Calculated properties

According to HSE06 hybrid DFT, Ta2NbRu (space group P4/mmm) has a calculated band gap of 0.00 eV.